[r2SCAN meta-GGA] MnRh (Pm-3m), +2.4% biaxial strain in the (110) plane, other dimensions held (remark: without LO-TO splitting): highest optical phonon frequency at Γ = 221 cm^-1
[DFT (PBEsol)] Nb6Pt3CuNi2 (C2/m), at 20 GPa (remark: without LO-TO splitting): highest optical phonon frequency at Γ = 309 cm^-1